| Formula | Case | Theory | Remark | Calculated mean energy of the lowest majority-spin Zn p level in the gap (above the valence band edge) [eV] | Calculated bottom of the lowest majority-spin Zn p level in the gap (above the valence band edge) [eV] | Calculated top of the lowest majority-spin Zn p level in the gap (above the valence band edge) [eV] | Filling of the lowest majority-spin Zn p level in the gap [%] | Share on Zn of the lowest majority-spin Zn p level in the gap [%] |
|---|---|---|---|---|---|---|---|---|
| 3C-SiC (F-43m) with Zn on 3.12% of the C sites (1.5×10²¹ cm⁻³) | periodic array of neutral dopants, at the undoped r2SCAN lattice, no spin-orbit coupling | HSE06 on r2SCAN geometries | not checked against measurements; the valence band edge is ill-defined | 0.870 | 0.870 | 0.87 | 100 | 29 |